Relaxed structures from a DFT study of C on Si's site at the C core of the basal 30° Shockley partial in SiC (P63mc)

They can include metastable forms and reference structures, such as a clean host or a free molecule. Learned potentials proposed many of the starting structures, and made any amorphous part.

The defect in the dipole's cell (C449Si447), relaxed in r2SCAN:
896
Lattice="19.1785 -20.1684 -0.681 18.2296 20.1684 0.7312 0 0 12.3107" pbc="T T T"
Si 11.843 0.263 0.037
Si 20.814 -2.2 0.131
C 15.371 -0.331 0.073
C 17.274 -17.957 0.192
Si 20.841 -17.335 0.195
C 20.891 -15.444 0.248
C 20.895 -5.354 0.241
Si 19.102 -4.729 0.228
C 19.048 -2.834 0.156
C 24.43 -2.801 0.184
Si 15.48 -2.219 0.188
Si 26.208 -2.138 0.196
C 15.554 -15.435 0.285
Si 19.116 -14.81 0.259
C 19.142 -12.914 0.29
C 24.502 -12.929 0.314
Si 15.585 -12.287 0.324
Si 20.927 -12.291 0.291
C 15.591 -10.402 0.324
C 20.932 -10.399 0.302
Si 17.368 -9.771 0.301
Si 22.714 -9.765 0.322
C 17.359 -7.878 0.283
C 22.705 -7.863 0.316
Si 15.579 -7.258 0.298
Si 20.917 -7.245 0.283
C 15.557 -5.373 0.27
Si 13.776 -4.751 0.31
Si 24.472 -4.697 0.277
C 13.73 -2.858 0.27
Si 10.236 -2.293 0.338
C 13.806 -12.903 0.364
C 10.257 -10.388 0.428
C 26.288 -10.408 0.383
Si 12.035 -9.77 0.375
Si 28.071 -9.773 0.45
C 12.031 -7.887 0.356
Si 10.251 -7.276 0.416
Si 26.285 -7.214 0.391
C 10.246 -5.399 0.419
C 26.28 -5.302 0.358
C 28.067 -7.86 0.476
Si 8.475 -4.77 0.495
Si 29.896 -4.701 0.543
C 8.476 -2.885 0.532
C 31.674 -5.352 0.597
C 29.942 -2.803 0.604
Si 5.012 -2.219 0.65
Si 8.665 0.265 0.577
C 3.23 -2.84 0.666
Si 31.756 -2.193 0.69
C 5.121 -0.326 0.728
C 31.883 -0.298 0.837
Si 3.353 0.311 0.768
Si 35.427 0.321 0.839
Si 30.145 0.343 0.91
C 3.434 2.2 0.873
Si 7.051 2.789 0.938
C 8.845 2.117 0.997
C 30.204 2.242 1.025
Si 33.743 2.845 0.961
C 7.09 4.683 0.996
Si 5.304 5.336 0.964
Si 7.113 7.854 1.039
Si 28.481 2.971 1.142
Si 10.694 5.278 1.116
Si 32.019 5.375 1.069
C 10.687 7.198 1.12
C 28.491 4.828 1.163
Si 26.71 5.421 1.24
C 26.709 7.299 1.232
Si 12.47 7.846 1.204
Si 28.488 7.907 1.173
C 12.463 9.748 1.215
Si 24.927 10.402 1.229
C 24.929 12.283 1.226
Si 12.473 12.92 1.248
C 24.997 2.252 1.315
C 12.495 4.678 1.256
C 23.182 4.753 1.321
Si 16.075 5.348 1.326
Si 21.403 5.373 1.342
C 16.052 7.244 1.282
C 21.384 7.265 1.309
Si 17.827 7.875 1.304
Si 23.154 7.898 1.284
C 17.818 9.765 1.292
C 23.15 9.778 1.266
Si 14.248 10.387 1.261
Si 19.597 10.4 1.293
C 14.254 12.288 1.282
C 19.605 12.294 1.301
Si 17.829 12.915 1.309
Si 23.161 12.913 1.271
C 17.856 14.805 1.341
C 23.178 14.798 1.302
Si 16.084 15.438 1.34
Si 21.415 15.435 1.339
Si 25.071 0.352 1.436
C 14.337 2.188 1.421
C 19.702 2.215 1.426
Si 12.522 2.781 1.353
Si 17.914 2.836 1.424
Si 23.222 2.865 1.371
C 17.863 4.725 1.356
C 16.137 17.334 1.401
Si 17.928 17.964 1.419
C 23.34 -0.298 1.525
Si 19.799 0.32 1.53
C 18.011 19.859 1.497
C 18.048 -0.322 1.567
Si 14.439 0.297 1.593
C 19.938 -17.96 1.72
Si 18.172 -17.33 1.739
C 16.386 -2.845 1.727
C 21.727 -2.823 1.693
Si 18.143 -2.21 1.682
Si 23.499 -2.182 1.688
C 12.648 -0.352 1.684
C 18.218 -15.44 1.793
Si 16.449 -14.806 1.823
Si 21.794 -14.816 1.797
C 21.819 -12.917 1.828
Si 18.253 -12.29 1.834
Si 23.607 -12.295 1.85
C 18.259 -10.401 1.839
Si 20.038 -9.768 1.837
C 14.692 -7.878 1.846
C 20.029 -7.872 1.823
Si 18.246 -7.252 1.815
C 18.222 -5.364 1.779
C 23.58 -5.336 1.818
Si 16.437 -4.738 1.79
Si 21.78 -4.718 1.774
C 27.207 -2.723 1.816
Si 12.82 -2.232 1.804
C 16.472 -12.913 1.854
Si 12.924 -12.273 1.913
C 12.927 -10.395 1.906
C 23.61 -10.398 1.868
Si 14.701 -9.769 1.866
Si 25.394 -9.763 1.913
C 25.388 -7.85 1.919
Si 12.911 -7.262 1.883
Si 23.597 -7.232 1.86
C 12.889 -5.375 1.866
Si 11.109 -4.749 1.943
Si 27.191 -4.656 1.903
C 11.058 -2.822 1.95
Si 9.364 -9.77 1.975
C 9.363 -7.893 1.962
Si 7.59 -7.27 2.023
Si 28.966 -7.227 2.033
C 7.6 -5.392 2.047
C 28.976 -5.32 2.051
Si 5.84 -4.746 2.109
Si 7.663 -2.253 2.122
Si 29.053 -2.161 2.144
Si 32.583 -4.723 2.16
C 5.878 -2.854 2.169
C 32.636 -2.826 2.228
Si 2.358 -2.207 2.217
C 7.826 -0.364 2.191
Si 34.436 -2.201 2.267
C 2.443 -0.313 2.29
Si 0.682 0.318 2.315
Si 6.035 0.29 2.279
Si 27.636 0.549 2.347
C 34.527 -0.306 2.367
Si 32.767 0.329 2.402
C 6.128 2.176 2.445
Si 4.348 2.82 2.43
C 29.275 -0.294 2.455
C 32.848 2.219 2.496
C 4.396 4.713 2.487
Si 9.778 2.726 2.622
Si 31.095 2.861 2.566
C 9.789 4.642 2.626
C 31.126 4.75 2.614
Si 8 5.307 2.559
C 8.007 7.218 2.584
C 27.62 2.368 2.705
Si 29.371 5.419 2.694
C 29.377 7.297 2.703
Si 9.792 7.843 2.651
C 9.788 9.75 2.678
Si 11.569 10.389 2.745
Si 25.851 2.918 2.824
C 25.827 4.792 2.797
Si 13.393 5.326 2.798
Si 24.054 5.398 2.844
C 13.374 7.228 2.759
C 18.72 7.255 2.849
C 24.043 7.283 2.821
Si 15.153 7.864 2.81
Si 20.493 7.885 2.846
Si 25.818 7.906 2.777
C 15.144 9.757 2.806
C 20.487 9.772 2.83
C 25.816 9.78 2.76
Si 16.926 10.394 2.829
Si 22.263 10.405 2.81
C 11.57 12.297 2.772
C 16.933 12.291 2.843
C 22.27 12.294 2.812
Si 15.154 12.914 2.831
Si 20.497 12.917 2.84
C 11.604 2.135 2.895
C 22.354 2.23 2.929
Si 15.236 2.823 2.947
C 15.189 4.712 2.865
C 20.526 4.736 2.892
Si 18.744 5.36 2.889
C 15.18 14.807 2.863
C 20.521 14.804 2.872
Si 18.753 15.437 2.889
C 18.803 17.331 2.947
C 26.053 -0.248 2.989
Si 22.442 0.334 3.044
C 17.034 2.206 2.973
Si 20.574 2.847 2.951
C 15.396 -0.334 3.124
C 20.693 -0.312 3.09
Si 17.143 0.31 3.084
C 19.045 -2.833 3.236
Si 20.81 -2.199 3.211
C 17.275 -17.957 3.269
Si 20.841 -17.334 3.272
C 20.89 -15.443 3.326
Si 19.116 -14.81 3.337
C 15.56 -5.374 3.345
C 20.893 -5.354 3.32
Si 19.101 -4.728 3.306
C 13.737 -2.865 3.33
C 24.447 -2.788 3.26
Si 15.486 -2.222 3.255
Si 26.235 -2.119 3.279
Si 11.786 0.256 3.292
C 15.555 -15.434 3.362
C 13.807 -12.903 3.441
C 19.142 -12.914 3.368
C 24.499 -12.924 3.391
Si 15.586 -12.287 3.4
Si 20.926 -12.29 3.368
C 15.592 -10.403 3.399
C 20.932 -10.399 3.379
Si 17.369 -9.772 3.378
Si 22.714 -9.765 3.401
C 12.032 -7.889 3.433
C 17.36 -7.879 3.359
C 22.704 -7.863 3.395
Si 15.581 -7.26 3.375
Si 20.917 -7.245 3.361
C 26.282 -5.302 3.434
Si 13.779 -4.755 3.383
Si 24.478 -4.691 3.354
C 10.256 -10.386 3.505
C 26.288 -10.406 3.462
Si 12.036 -9.771 3.452
Si 28.072 -9.773 3.528
Si 10.252 -7.281 3.486
Si 26.285 -7.214 3.468
C 10.246 -5.41 3.493
C 28.067 -7.859 3.554
Si 8.476 -4.783 3.589
Si 29.894 -4.702 3.626
Si 10.226 -2.31 3.603
C 31.674 -5.352 3.675
C 8.472 -2.908 3.655
C 3.227 -2.842 3.741
C 29.938 -2.805 3.694
Si 5.006 -2.219 3.726
Si 31.751 -2.188 3.775
C 5.098 -0.324 3.8
Si 3.343 0.313 3.838
C 31.863 -0.294 3.933
Si 8.595 0.266 3.862
Si 35.432 0.321 3.916
C 3.433 2.203 3.949
Si 30.104 0.352 4.005
Si 7.037 2.804 4.024
Si 33.743 2.845 4.038
Si 5.3 5.343 4.043
C 8.811 2.139 4.089
C 30.206 2.24 4.109
C 7.082 4.695 4.075
Si 32.02 5.375 4.146
Si 7.111 7.858 4.118
C 10.217 -0.502 4.169
Si 28.475 2.927 4.228
C 28.487 4.803 4.244
Si 10.699 5.294 4.197
C 10.69 7.208 4.2
C 12.501 4.687 4.328
Si 26.712 5.416 4.318
C 26.71 7.296 4.309
Si 12.472 7.85 4.283
Si 28.487 7.909 4.25
C 12.465 9.75 4.293
C 23.151 9.779 4.344
Si 14.249 10.388 4.339
Si 24.928 10.404 4.306
C 24.931 12.287 4.302
Si 12.473 12.921 4.326
Si 23.161 12.912 4.348
C 24.997 2.261 4.389
Si 12.536 2.796 4.423
Si 23.223 2.866 4.445
C 17.862 4.724 4.435
C 23.181 4.754 4.398
Si 16.073 5.347 4.404
Si 21.404 5.373 4.419
C 16.051 7.244 4.361
C 21.384 7.266 4.387
Si 17.827 7.875 4.382
Si 23.154 7.899 4.361
C 17.818 9.765 4.37
Si 19.597 10.4 4.371
C 14.254 12.289 4.36
C 19.605 12.294 4.379
Si 17.829 12.915 4.387
C 17.856 14.805 4.419
C 23.177 14.795 4.377
Si 16.085 15.438 4.417
Si 21.414 15.434 4.415
Si 25.111 0.369 4.496
C 14.355 2.191 4.492
C 19.701 2.215 4.505
Si 17.912 2.835 4.503
C 16.139 17.334 4.478
Si 17.931 17.964 4.496
C 23.36 -0.289 4.585
Si 19.792 0.32 4.612
C 18.017 19.859 4.575
C 12.846 -0.366 4.744
C 18.035 -0.32 4.652
Si 14.534 0.298 4.658
C 19.939 -17.961 4.798
Si 18.172 -17.331 4.817
C 16.377 -2.841 4.809
C 21.731 -2.82 4.768
Si 18.138 -2.209 4.762
Si 23.503 -2.175 4.76
C 18.218 -15.44 4.871
Si 16.448 -14.806 4.902
Si 21.791 -14.812 4.876
C 16.471 -12.912 4.932
C 21.818 -12.914 4.906
Si 18.252 -12.29 4.912
Si 23.607 -12.295 4.929
C 18.259 -10.401 4.917
C 23.61 -10.398 4.947
Si 14.707 -9.775 4.944
Si 20.038 -9.768 4.915
C 14.704 -7.892 4.924
C 20.028 -7.872 4.902
Si 18.244 -7.252 4.893
Si 23.597 -7.232 4.936
C 12.925 -5.415 4.944
C 18.219 -5.363 4.857
C 23.581 -5.336 4.893
Si 16.433 -4.736 4.87
Si 21.782 -4.717 4.85
C 27.198 -2.732 4.897
Si 12.87 -2.259 4.88
Si 12.924 -12.273 4.99
C 12.928 -10.394 4.984
Si 25.394 -9.763 4.992
C 9.365 -7.886 5.042
C 25.388 -7.85 4.997
Si 12.929 -7.283 4.961
Si 11.152 -4.833 5.02
Si 27.189 -4.66 4.981
C 11.165 -3.004 5.023
Si 9.366 -9.767 5.054
Si 7.59 -7.271 5.104
Si 28.965 -7.229 5.112
C 7.592 -5.397 5.132
C 28.974 -5.324 5.13
Si 5.831 -4.751 5.188
Si 32.585 -4.725 5.237
Si 7.604 -2.245 5.217
Si 29.023 -2.149 5.223
C 5.848 -2.866 5.25
C 32.64 -2.829 5.303
Si 2.364 -2.207 5.298
Si 34.438 -2.202 5.343
C 7.628 -0.354 5.346
C 2.456 -0.312 5.377
C 34.534 -0.306 5.44
Si 0.688 0.317 5.397
Si 5.941 0.306 5.385
C 29.163 -0.263 5.516
Si 32.779 0.33 5.471
C 6.104 2.191 5.527
Si 4.337 2.832 5.511
C 32.852 2.22 5.573
Si 31.099 2.863 5.64
C 4.389 4.72 5.566
Si 8.002 5.307 5.637
Si 9.799 2.737 5.687
C 9.795 4.648 5.702
C 31.128 4.752 5.691
C 8.007 7.218 5.662
Si 9.792 7.841 5.733
C 27.591 2.372 5.778
Si 29.373 5.422 5.763
C 13.372 7.226 5.839
C 29.378 7.298 5.777
C 9.788 9.749 5.758
C 25.817 9.782 5.836
Si 11.569 10.388 5.823
C 11.57 12.297 5.85
C 10.251 -0.512 5.91
Si 25.837 2.929 5.899
C 15.186 4.712 5.947
C 25.822 4.798 5.877
Si 13.39 5.324 5.88
Si 24.051 5.401 5.922
C 18.721 7.255 5.927
C 24.042 7.286 5.898
Si 15.152 7.864 5.888
Si 20.494 7.885 5.923
Si 25.818 7.906 5.854
C 15.143 9.757 5.884
C 20.487 9.772 5.908
Si 16.926 10.393 5.907
Si 22.263 10.405 5.888
C 16.933 12.29 5.921
C 22.271 12.295 5.891
Si 15.154 12.914 5.909
Si 20.498 12.917 5.919
C 15.181 14.806 5.94
C 25.947 -0.285 6.045
C 11.637 2.154 5.952
C 22.358 2.23 6.006
Si 15.232 2.823 6.029
Si 20.576 2.847 6.028
C 20.527 4.736 5.97
Si 18.745 5.36 5.966
C 20.522 14.805 5.951
Si 18.754 15.438 5.968
C 18.806 17.333 6.026
Si 22.454 0.335 6.112
Si 27.59 0.553 6.141
C 17.032 2.206 6.056
C 15.387 -0.328 6.241
C 20.703 -0.311 6.164
Si 11.872 0.267 6.197
Si 17.139 0.312 6.184
C 17.273 -17.957 6.347
C 19.048 -2.833 6.312
C 24.43 -2.801 6.339
Si 15.486 -2.217 6.348
Si 20.814 -2.199 6.287
Si 20.84 -17.334 6.351
C 15.554 -15.434 6.44
C 20.89 -15.443 6.405
Si 19.116 -14.81 6.415
C 19.142 -12.914 6.446
Si 20.927 -12.29 6.447
C 17.36 -7.878 6.439
Si 20.917 -7.245 6.438
C 15.559 -5.373 6.426
C 20.895 -5.354 6.396
Si 19.102 -4.728 6.383
Si 24.472 -4.697 6.433
C 13.735 -2.858 6.433
Si 26.208 -2.138 6.351
C 13.806 -12.903 6.519
C 24.502 -12.93 6.469
Si 15.585 -12.287 6.48
C 15.592 -10.403 6.48
C 20.932 -10.399 6.458
C 26.288 -10.408 6.54
Si 12.036 -9.771 6.531
Si 17.368 -9.771 6.457
Si 22.714 -9.765 6.479
C 12.032 -7.889 6.512
C 22.705 -7.863 6.472
Si 15.58 -7.259 6.453
Si 26.285 -7.214 6.547
C 26.28 -5.301 6.514
Si 13.778 -4.752 6.467
Si 10.251 -2.311 6.498
C 10.257 -10.388 6.583
Si 28.071 -9.773 6.607
C 28.067 -7.86 6.632
Si 10.252 -7.279 6.575
C 10.248 -5.405 6.581
Si 8.478 -4.773 6.661
Si 29.896 -4.701 6.699
C 8.486 -2.889 6.712
C 31.674 -5.352 6.752
C 3.229 -2.841 6.827
C 29.942 -2.803 6.759
Si 5.011 -2.216 6.816
Si 31.756 -2.193 6.845
Si 8.698 0.251 6.819
C 5.108 -0.324 6.929
Si 3.347 0.313 6.945
C 31.883 -0.298 6.992
Si 35.427 0.321 6.993
C 3.43 2.202 7.03
Si 30.145 0.343 7.065
C 8.85 2.115 7.145
Si 7.051 2.785 7.094
Si 33.742 2.845 7.116
Si 5.305 5.335 7.12
C 30.204 2.242 7.18
C 7.09 4.681 7.151
Si 32.019 5.375 7.224
Si 7.112 7.854 7.197
Si 28.481 2.971 7.297
C 28.491 4.828 7.318
Si 10.69 5.275 7.286
C 10.686 7.196 7.284
Si 28.488 7.906 7.328
C 12.494 4.681 7.414
Si 26.71 5.421 7.395
C 16.052 7.245 7.438
C 26.708 7.299 7.387
Si 12.469 7.846 7.362
Si 23.154 7.898 7.44
C 12.463 9.748 7.371
C 17.818 9.765 7.448
C 23.15 9.778 7.422
Si 14.248 10.387 7.417
Si 19.597 10.4 7.448
Si 24.927 10.402 7.384
C 14.253 12.288 7.437
C 24.93 12.283 7.38
Si 12.473 12.92 7.404
Si 23.161 12.913 7.428
C 24.997 2.252 7.47
Si 12.52 2.786 7.506
Si 23.222 2.865 7.526
C 17.864 4.726 7.513
C 23.182 4.753 7.477
Si 16.075 5.348 7.482
Si 21.403 5.373 7.497
C 21.384 7.265 7.464
Si 17.828 7.876 7.459
C 19.605 12.293 7.456
Si 17.829 12.915 7.465
C 17.855 14.805 7.496
C 23.178 14.797 7.462
Si 16.084 15.438 7.495
Si 21.415 15.435 7.496
Si 25.072 0.352 7.591
C 14.336 2.19 7.575
C 19.703 2.216 7.582
Si 17.914 2.836 7.581
C 16.137 17.334 7.556
Si 17.927 17.964 7.574
C 18.053 -0.321 7.728
C 23.34 -0.298 7.68
Si 19.802 0.32 7.688
C 18.009 19.859 7.652
C 21.727 -2.823 7.849
Si 18.146 -2.21 7.839
Si 23.499 -2.182 7.843
C 12.645 -0.343 7.849
Si 14.439 0.301 7.754
C 19.935 -17.959 7.876
Si 18.17 -17.329 7.894
C 18.217 -15.439 7.949
C 18.223 -5.364 7.934
Si 16.438 -4.738 7.947
Si 21.78 -4.718 7.929
C 16.389 -2.845 7.886
Si 16.448 -14.805 7.979
Si 21.796 -14.817 7.953
C 16.471 -12.912 8.01
C 21.821 -12.918 7.984
Si 18.252 -12.29 7.989
Si 23.609 -12.3 8.007
C 18.259 -10.401 7.994
C 23.611 -10.401 8.025
Si 14.701 -9.769 8.022
Si 20.038 -9.768 7.993
C 14.692 -7.878 8.001
C 20.029 -7.872 7.979
Si 12.911 -7.262 8.038
Si 18.246 -7.252 7.971
Si 23.597 -7.232 8.016
C 12.89 -5.374 8.023
C 23.58 -5.336 7.974
C 27.207 -2.722 7.971
Si 12.819 -2.225 7.965
Si 12.924 -12.274 8.069
C 12.927 -10.396 8.061
Si 9.364 -9.772 8.131
Si 25.394 -9.764 8.069
C 9.362 -7.895 8.118
C 25.387 -7.851 8.075
Si 11.11 -4.747 8.104
Si 27.191 -4.656 8.059
C 11.057 -2.816 8.117
Si 7.589 -7.274 8.179
Si 28.966 -7.227 8.189
C 7.599 -5.4 8.204
C 28.976 -5.32 8.206
Si 5.846 -4.74 8.266
Si 32.583 -4.724 8.315
C 5.89 -2.841 8.329
Si 7.685 -2.229 8.315
Si 29.053 -2.161 8.299
C 32.635 -2.826 8.383
Si 2.353 -2.206 8.374
Si 34.435 -2.201 8.422
C 2.427 -0.312 8.452
C 7.924 -0.315 8.538
C 34.526 -0.306 8.521
Si 0.674 0.319 8.473
Si 6.071 0.294 8.475
Si 27.636 0.549 8.502
C 29.275 -0.294 8.61
Si 32.766 0.329 8.557
C 6.125 2.174 8.599
Si 4.347 2.817 8.585
C 4.398 4.709 8.643
C 32.848 2.219 8.651
Si 31.094 2.861 8.721
Si 8.002 5.292 8.717
C 8.008 7.209 8.741
Si 9.761 2.665 8.783
C 9.778 4.605 8.794
C 31.126 4.75 8.769
Si 29.371 5.419 8.849
Si 9.791 7.84 8.81
C 9.787 9.748 8.835
C 27.62 2.368 8.86
C 13.375 7.227 8.916
C 29.377 7.297 8.859
Si 25.818 7.905 8.932
C 25.815 9.779 8.915
Si 11.568 10.387 8.901
C 11.57 12.296 8.927
C 11.6 2.141 9.047
Si 25.852 2.918 8.979
C 15.189 4.712 9.022
C 20.526 4.736 9.048
C 25.828 4.791 8.953
Si 13.393 5.326 8.954
Si 18.744 5.36 9.044
Si 24.054 5.397 9
C 18.721 7.255 9.005
C 24.043 7.283 8.976
Si 15.153 7.864 8.966
Si 20.494 7.885 9.001
C 15.144 9.757 8.962
C 20.487 9.771 8.986
Si 16.926 10.394 8.984
Si 22.263 10.405 8.966
C 16.933 12.291 8.998
C 22.269 12.294 8.969
Si 15.153 12.914 8.986
Si 20.497 12.917 8.996
C 15.18 14.807 9.018
C 20.52 14.804 9.028
Si 18.752 15.437 9.045
C 26.054 -0.248 9.144
C 17.032 2.205 9.129
C 22.354 2.23 9.084
Si 15.234 2.822 9.103
Si 20.574 2.847 9.106
C 18.8 17.331 9.103
C 20.695 -0.312 9.246
Si 17.14 0.31 9.242
Si 22.443 0.335 9.2
C 15.391 -0.334 9.283
C 17.273 -17.957 9.424
Si 20.84 -17.333 9.427
C 19.046 -2.834 9.393
C 24.447 -2.788 9.416
Si 15.485 -2.222 9.411
Si 20.811 -2.199 9.367
Si 26.236 -2.119 9.435
Si 11.723 0.273 9.437
C 15.554 -15.434 9.518
C 20.89 -15.443 9.482
Si 19.116 -14.809 9.492
C 19.142 -12.914 9.523
C 24.506 -12.937 9.547
Si 20.927 -12.291 9.524
C 20.932 -10.399 9.535
Si 17.368 -9.771 9.534
C 17.36 -7.878 9.515
C 22.705 -7.864 9.55
Si 15.58 -7.259 9.53
Si 20.917 -7.245 9.517
C 15.559 -5.374 9.5
C 20.894 -5.354 9.475
Si 13.779 -4.753 9.538
Si 19.102 -4.729 9.462
Si 24.478 -4.691 9.51
C 13.736 -2.863 9.486
C 13.807 -12.902 9.597
Si 15.585 -12.287 9.556
C 15.591 -10.402 9.555
C 26.289 -10.41 9.617
Si 12.036 -9.772 9.607
Si 22.714 -9.766 9.556
C 12.032 -7.89 9.589
Si 10.253 -7.283 9.642
Si 26.285 -7.214 9.623
C 10.247 -5.413 9.648
C 26.282 -5.302 9.589
C 10.256 -10.387 9.661
Si 28.071 -9.774 9.683
C 28.067 -7.86 9.709
Si 8.476 -4.797 9.744
C 31.673 -5.353 9.83
Si 29.894 -4.702 9.781
C 8.473 -2.936 9.812
C 29.937 -2.805 9.849
Si 10.19 -2.277 9.756
C 3.226 -2.841 9.896
Si 5.003 -2.213 9.879
Si 31.751 -2.188 9.93
C 5.084 -0.321 9.951
Si 3.335 0.315 9.992
C 31.863 -0.294 10.088
C 8.621 0.24 10.071
Si 35.428 0.321 10.072
C 3.431 2.203 10.104
Si 30.104 0.352 10.16
C 8.789 1.921 10.213
Si 7.051 2.746 10.172
Si 33.742 2.846 10.194
C 7.1 4.657 10.23
Si 5.311 5.324 10.198
C 10.033 -0.423 10.324
C 30.206 2.24 10.264
Si 10.694 5.278 10.35
Si 32.02 5.375 10.302
Si 7.114 7.852 10.273
Si 28.475 2.927 10.384
C 28.487 4.803 10.4
C 10.688 7.198 10.355
Si 12.47 7.845 10.438
Si 28.487 7.908 10.406
C 12.464 9.748 10.449
C 24.997 2.261 10.544
C 12.5 4.683 10.483
Si 26.712 5.416 10.474
C 16.051 7.243 10.516
C 21.384 7.265 10.542
C 26.71 7.296 10.465
Si 17.827 7.875 10.537
Si 23.154 7.898 10.517
C 17.818 9.765 10.526
C 23.15 9.778 10.499
Si 14.248 10.387 10.494
Si 19.597 10.4 10.526
Si 24.927 10.402 10.461
C 14.253 12.288 10.515
C 19.605 12.293 10.534
C 24.93 12.284 10.457
Si 12.472 12.92 10.481
Si 17.829 12.915 10.543
Si 23.161 12.914 10.503
C 23.178 14.8 10.532
C 14.347 2.188 10.646
Si 12.531 2.794 10.578
Si 23.223 2.866 10.601
C 17.862 4.724 10.591
C 23.181 4.754 10.554
Si 16.074 5.347 10.56
Si 21.404 5.373 10.574
C 17.855 14.805 10.574
Si 16.084 15.437 10.573
Si 21.414 15.435 10.57
C 16.137 17.333 10.634
C 23.361 -0.289 10.741
Si 25.111 0.369 10.652
C 19.7 2.215 10.661
Si 17.911 2.834 10.659
Si 17.927 17.964 10.652
C 18.01 19.859 10.731
C 18.033 -0.32 10.807
Si 14.502 0.293 10.802
Si 19.791 0.319 10.767
C 21.731 -2.82 10.924
Si 18.138 -2.209 10.917
Si 23.504 -2.175 10.915
C 12.794 -0.37 10.879
C 19.938 -17.96 10.953
Si 18.171 -17.33 10.972
C 18.218 -15.44 11.026
Si 21.793 -14.813 11.03
Si 18.244 -7.252 11.049
C 18.219 -5.363 11.012
C 23.582 -5.336 11.048
Si 16.432 -4.736 11.025
Si 21.782 -4.717 11.006
C 16.377 -2.842 10.964
Si 12.858 -2.258 11.028
Si 16.448 -14.805 11.057
C 16.471 -12.911 11.087
C 21.819 -12.916 11.061
Si 12.924 -12.273 11.146
Si 18.252 -12.29 11.067
Si 23.609 -12.3 11.083
C 12.928 -10.394 11.139
C 18.259 -10.401 11.072
C 23.611 -10.401 11.101
Si 14.705 -9.774 11.099
Si 20.038 -9.768 11.071
Si 25.394 -9.764 11.146
C 14.701 -7.889 11.079
C 20.028 -7.872 11.057
Si 12.925 -7.279 11.116
Si 23.597 -7.232 11.091
C 12.918 -5.408 11.098
Si 27.189 -4.66 11.137
C 27.198 -2.732 11.052
Si 9.366 -9.768 11.209
C 9.365 -7.887 11.197
C 25.388 -7.851 11.152
Si 11.145 -4.817 11.169
C 11.147 -2.977 11.167
Si 7.588 -7.276 11.26
Si 28.965 -7.229 11.267
C 7.59 -5.404 11.285
C 28.974 -5.324 11.285
Si 5.835 -4.746 11.341
Si 7.619 -2.222 11.331
C 7.713 -0.288 11.296
Si 32.585 -4.725 11.392
C 5.858 -2.853 11.399
Si 29.023 -2.149 11.378
C 32.64 -2.829 11.459
Si 2.361 -2.207 11.451
Si 34.438 -2.202 11.499
C 2.447 -0.312 11.527
Si 5.975 0.314 11.487
C 34.532 -0.307 11.597
Si 0.683 0.318 11.551
Si 32.778 0.33 11.627
C 29.163 -0.263 11.671
C 6.104 2.189 11.681
C 32.851 2.22 11.728
Si 4.339 2.83 11.664
C 4.392 4.717 11.721
Si 9.796 2.683 11.831
Si 31.098 2.863 11.795
C 9.789 4.615 11.844
C 31.128 4.752 11.846
Si 8.004 5.292 11.788
C 8.009 7.209 11.817
C 27.591 2.372 11.933
Si 29.372 5.422 11.918
C 29.378 7.298 11.933
Si 9.792 7.839 11.884
C 9.787 9.748 11.912
C 10.205 -0.489 12.045
C 25.822 4.798 12.032
Si 13.39 5.321 12.034
C 13.373 7.224 11.993
Si 15.153 7.863 12.043
Si 25.818 7.906 12.009
C 15.143 9.756 12.039
C 25.816 9.782 11.992
Si 11.569 10.387 11.978
Si 22.263 10.405 12.043
C 11.569 12.296 12.005
C 22.271 12.295 12.045
C 11.639 2.147 12.11
Si 25.837 2.929 12.054
C 15.187 4.709 12.101
C 20.527 4.735 12.125
Si 18.745 5.36 12.121
Si 24.051 5.401 12.077
C 18.721 7.255 12.082
C 24.042 7.285 12.054
Si 20.494 7.885 12.079
C 20.487 9.772 12.063
Si 16.925 10.393 12.062
C 16.933 12.29 12.076
Si 15.154 12.913 12.064
Si 20.498 12.917 12.073
C 15.181 14.806 12.096
C 20.522 14.805 12.105
Si 18.754 15.437 12.122
C 25.947 -0.285 12.201
C 17.029 2.205 12.209
C 22.358 2.23 12.161
Si 15.229 2.819 12.182
Si 20.576 2.846 12.183
C 18.804 17.332 12.18
C 20.703 -0.312 12.318
Si 17.13 0.31 12.333
Si 22.454 0.335 12.267
Si 27.59 0.553 12.296
